Calculations on ThMn4Sb12 (thorium manganese antimonide) (space group Im-3) with r²SCAN yield a magnetic moment of 0.00 μ_B/atom.

With r²SCAN, we obtain for the (10-10) face of MoAl5 intermetallic (space group P6322) a γ_surf of 1.70 J m-2.